First-principles data

Formula  Space group  Functional  Remark  Highest optical phonon frequency at Γ [1/cm]
monoclinic MgSn(AsO$_4$)$_2$  C2/m  r2SCAN meta-GGA  without LO-TO splitting  965
In2AlAs3  I-4m2  r²SCAN+rVV10  without LO-TO splitting  352
monoclinic Cs$_3$BS$_3$  P2$_1$/c  r²SCAN+rVV10  without LO-TO splitting  809
Ca(SCN)2·2H2O  Pnma  r²SCAN+rVV10  without LO-TO splitting  3521
monoclinic GeSi$_2$O$_6$  C2/c  r2SCAN meta-GGA  without LO-TO splitting  1160
orthorhombic Ca$_2$Bi$_2$O$_7$  Imma  r2SCAN meta-GGA  has imaginary modes; without LO-TO splitting  741
orthorhombic AuCrGeSe$_3$  Cmcm  r2SCAN meta-GGA  without LO-TO splitting  271
tetragonal AgTe$_2$Tm  -  r²SCAN+rVV10  without LO-TO splitting  154
orthorhombic HgCd$_2$S$_3$  Cmc2$_1$  r²SCAN+rVV10  without LO-TO splitting  298
orthorhombic K$_4$BaBr$_6$  Cmcm  r²SCAN+rVV10  without LO-TO splitting  170
orthorhombic ScCoSi  Pnma  r2SCAN meta-GGA  without LO-TO splitting  410
trigonal TlNO$_2$  P3$_1$21  r2SCAN meta-GGA  without LO-TO splitting  1326
rhombohedral SrSiF$_6$  R$\bar{3}$m  r2SCAN meta-GGA  has imaginary modes; without LO-TO splitting  727
monoclinic Cs$_3$Sr$_2$PaS$_6$  C2/m  r²SCAN+rVV10  without LO-TO splitting  320
La2Cr3O12  Fddd  r2SCAN meta-GGA  without LO-TO splitting  1009
monoclinic Zr(C$_2$O$_4$)(OH)$_2$  C2/c  r2SCAN meta-GGA  without LO-TO splitting  3548
Na2Cd(PO4)F  Pnma  r2SCAN meta-GGA  without LO-TO splitting  1124
trigonal K$_3$NaFe$_2$O$_8$  P$\bar{3}$m1  r²SCAN+U  without LO-TO splitting  931
oxammite ((NH$_4$)$_2$C$_2$O$_4$·H$_2$O)  -  r²SCAN+rVV10  without LO-TO splitting  3345
C6H10EuN3O11P2  C2/c  r²SCAN+rVV10  without LO-TO splitting  3394
orthorhombic MgNiGe  Pnma  r2SCAN meta-GGA  without LO-TO splitting  285
La2NiGaO6  C2/m  r²SCAN+U  has imaginary modes; without LO-TO splitting  680
monoclinic MgVSi$_2$O$_6$  C2/c  r²SCAN+U  without LO-TO splitting  1061
alpha-SrGe(PO$_4$)$_2$  -  r2SCAN meta-GGA  without LO-TO splitting  1206
Ba3LaYS6  R-3c  r²SCAN+rVV10  without LO-TO splitting  314
monoclinic BaNiRu$_2$O$_8$  C2/m  r²SCAN+U  has imaginary modes; without LO-TO splitting  856
monoclinic In$_2$Sn$_2$Te$_5$  C2/m  r²SCAN+rVV10  has imaginary modes; without LO-TO splitting  195
orthorhombic TlSCN  Pbcm  r2SCAN meta-GGA  without LO-TO splitting  2055
samarium manganese aluminum sulfide (Sm3MnAlS7)  P6_3, #173  r2SCAN meta-GGA  without LO-TO splitting  479
TaGe  P213  r2SCAN meta-GGA  without LO-TO splitting  279
rhombohedral Ba$_4$CaTe$_5$  R$\bar{3}$m  r²SCAN+rVV10  without LO-TO splitting  188
monoclinic Ni$_3$VO$_4$(AsO$_4$)  C2/m  r²SCAN+U  without LO-TO splitting  875